MoCu3Te4 (P-43m), I substituting for Te, 1 in 16 by r2SCAN -> density of states within about 0.4 eV of the Fermi energy 0.707 states/eV per atom
cubic V3W (Fm-3m, #225), neutral vacancy on the W sublattice, 32-atom cell by WC -> density of states within about 0.4 eV of the Fermi energy 1.349 states/eV per atom